formula & case & method & E(ε) − E(0) [meV/atom] & ⟨σ∥⟩ (tension positive) [GPa] \\
\hline
body-centered cubic K & (110)-plane biaxial strain: -2.4%, cell clamped out of plane & MACE-MPA-0 (machine-learned potential) & 2.708 & -0.248 \\